Computed values

| Crystal | Space group | System | Functional | Result |
|---|---|---|---|---|
| Ga2Al5As2Sb5 | R3m, #160 | - | DFT-HSE06 | calculated smallest direct gap 0.952 eV |
| Li2BeSi | F-43m, #216 | - | PBE0 | calculated smallest direct gap 1.995 eV |
| NaSr2LaSe4 | P2/m, #10 | - | DFT-HSE06 | calculated smallest direct gap 2.274 eV |
| bcc TeF6 | - | - | LDA+SOC | calculated smallest direct gap 4.858 eV |
| Ca6SeTe3S2 | C2 | - | DD-r2SCANH | calculated smallest direct gap 3.421 eV |
| Pb2CdS3 | Immm, #71 | +4.5% isotropic strain within the (001) plane | DFT-HSE06 | calculated smallest direct gap 1.669 eV; energy relative to the unstrained cell 31.84 meV/atom; mean in-plane stress, positive in tension 4.406 GPa |
| CaMgPd2O6 | Amm2, #38 | - | WC | calculated smallest direct gap 1.162 eV |
| YWN3 | R3c | - | DFT-HSE06 | calculated smallest direct gap 2.598 eV |
| MgSc2O4 | R3m, #160 | lattice fixed to that of MgGa2O4 | WC | calculated smallest direct gap 4.009 eV |
| double perovskite MgLa2GeO6 | - | - | r2SCAN+D3(BJ) | calculated smallest direct gap 5.003 eV |
| CaSnF6 | Fm-3m | - | MS1 | calculated smallest direct gap 6.303 eV |
| Ba4As2HBr | R-3m | +3% biaxial strain in the (0001) plane, other dimensions held | SOGGA | calculated smallest direct gap 1.342 eV |